Calculated properties

At the HSE06 level, Pd5Sn7 (I4mm) shows an average DOS within approximately ±0.4 eV of the Fermi level of 0.298 states/eV per atom, a Hill shear modulus of 34.81 GPa, a Young's modulus (Voigt–Reuss–Hill average) of 93.42 GPa, a stiffness matrix element C11 of 154.5 GPa, a stiffness matrix element C12 of 79.40 GPa and a stiffness matrix element C13 of 70.81 GPa.
At the PET-OMAD-S (machine-learned potential) level, VPd$_{2}$ (Immm, orthorhombic) shows a formation energy per atom of -0.31 eV per atom.
According to r2SCAN, Cd$_{2}$MgTe$_{3}$ (Imm2, orthorhombic) has a lowest q = 0 optical phonon frequency ν$_{opt}$ (minus sign if imaginary) of 37.45 cm⁻¹, an average lattice thermal conductivity at room temperature of 5.164 W m⁻¹ K⁻¹ and an average κ$_{L}$ at room temperature (isotopically pure) of 5.259 W m⁻¹ K⁻¹.
At the HSE12s level, Pd$_{8}$TeS (P-4, tetragonal) (-2.4% biaxial strain in the (001) plane) shows an average DOS within approximately ±0.2 eV of the Fermi level of 0.340 states/eV per atom, a total energy per atom referenced to zero strain of 8.693 meV per atom and a mean in-plane normal stress in the tension-positive convention of -3.544 GPa.
At the LDA level, CuTlSe$_{2}$ (P-4m2, tetragonal) (remark: without LO-TO splitting) shows a top zone-centre optical mode of 206 cm⁻¹.
According to r2SCAN, NbZrTi$_{2}$N$_{4}$ (Pmm2, orthorhombic) has a formation energy per atom of -1.67 eV per atom.
At the r²SCAN+rVV10 level, Y$_{2}$InSi (Amm2, orthorhombic) (remark: doubtful: it includes the strain energy of another functional's geometry) shows a formation energy per atom of -0.75 eV per atom.
According to r²SCAN+D3(BJ), Zn$_{3}$InAlS$_{6}$ (R3m, rhombohedral) (on the lattice of Zn3GaAlS6) has a lowest q = 0 optical phonon frequency ν$_{opt}$ (minus sign if imaginary) of 34.64 cm⁻¹.
At the HSE06 level, Mg5Y3 (I4/mmm) shows an average DOS within approximately ±0.2 eV of the Fermi level of 0.518 states/eV per atom.
At the PBEsol+D3(BJ) level, CdAu$_{2}$Ag$_{6}$Zn$_{3}$ (C2/m, monoclinic) (remark: doubtful: it includes the strain energy of another functional's geometry) shows a formation energy per atom of -0.05 eV per atom.
According to rSCAN, MgHgPb2P4 (I-4) has a theoretical energy gap of 0.00 eV.
At the BLYP level, Si$_{4}$GeSn$_{3}$ (P-43m, cubic) shows a Poisson's ratio ν$_{H}$ in the Hill approximation of 0.177, a calculated Vickers hardness (empirical relation) of 5.601 GPa, a polycrystalline longitudinal elastic wave velocity v$_{l}$ of 4.894 km/s, a v$_{t}$ (polycrystal) of 3.065 km/s and a Debye temperature from elastic constants of 329.2 K.
At the HSE06 level, Na2TeBr3Cl3 (Cm) (remark: without LO-TO splitting) shows a top zone-centre optical mode of 272 cm⁻¹.
At the PET-OMat-S (machine-learned potential) level, Ga$_{4}$SbAsBi$_{2}$ (I-4, tetragonal) shows a formation energy per atom of -0.08 eV per atom.
At the r2SCAN level, YPdP (P63/mmc) shows a Hill shear modulus of 50.65 GPa, a Young's modulus (Voigt–Reuss–Hill average) of 133.6 GPa, a stiffness matrix element C11 of 228.8 GPa, a stiffness matrix element C12 of 117.7 GPa, a stiffness matrix element C13 of 76.48 GPa and a stiffness matrix element C33 of 149.4 GPa.
At the PBEsol level, Ir5In (P-62m) (on the lattice of Pt5In) shows a 300 K lattice-scattering resistivity in the basal plane of 48.89 μΩ-cm, a c-axis resistivity due to electron-phonon scattering at room temperature of 24.77 μΩ-cm, an e-ph coupling constant of 0.385 and an electron MFP at room temperature of 3.684 nm.
According to LDA, CdAl$_{4}$As$_{4}$Se (R3m, rhombohedral) has an average volume per atom of 23.3 Å^3/atom.
At the SevenNet-0 (machine-learned potential) level, Pd$_{3}$CuAg$_{2}$O$_{6}$ (P2/m, monoclinic) (remark: without LO-TO splitting) shows a top zone-centre optical mode of 499 cm⁻¹.
According to GFN1-xTB (tight binding), Ga$_{3}$AlN$_{4}$ (R3m, rhombohedral) has an average volume per atom of 12.8 Å^3/atom.
According to LDA (VWN), Sc$_{2}$S$_{3}$ (C2/m, monoclinic) has a theoretical energy gap of 1.01 eV. When Sc2S3 (Fddd) is measured, the band gap is 2.8 eV.
At the PBEsol level, Mg2Zn3Se5 (R3m) shows a hole effective mass (harmonic mean over directions) of 0.326 m0, a Hill shear modulus of 21.06 GPa, a Young's modulus (Voigt–Reuss–Hill average) of 56.23 GPa, a stiffness matrix element C11 of 91.54 GPa and a stiffness matrix element C12 of 41.30 GPa.
At the PBEsol+D3(BJ)+SOC level, B8 BaO (+2.4% uniaxial strain along [1-100]) shows a total energy per atom referenced to zero strain of 2.682 meV per atom and a uniaxial stress σ (positive in tension) of 1.882 GPa.
At the PET-OMat-S (machine-learned potential) level, Cu$_{2}$GeS$_{4}$ (I-42m, tetragonal) (remark: without LO-TO splitting) shows a top zone-centre optical mode of 354 cm⁻¹.
According to GFN1-xTB (tight binding), GaAl5P5As (Cm) (at 2 GPa) has an average volume per atom of 21.0 Å^3/atom.